First-principles data

r2SCAN+rVV10 predicts that the etch step (*N)2(*NH)Si(CH3) + H2O(g) → (*N)2(*NH)Si(OH) + CH4(g) (H2O replacing CH3) on β-Si3N4(0001) with 6.0 NH2 and 6.0 NH per nm² (1.50 nm² cell) (remark: the saddle may be that of another motion) has a Si-O distance at the transition state (a bond that the reaction forms) of 3.36 Å, a C-H distance at the transition state (a bond that the reaction forms) of 1.10 Å, an oxygen–hydrogen separation in the transition state for the bond that breaks of 2.26 Å and a silicon–carbon separation in the transition state for the bond that breaks of 4.19 Å.